Simulation summary

HSE06 at r²SCAN's lattice predicts that the Se_As-Be_Ga complex in zinc-blende gallium arsenide (F4̄3m) (0 charge state, C_3v configuration) has an average Be–As bond length (3 bonds of the defect Be, 64-site supercell, single k-point) of 2.275 Å.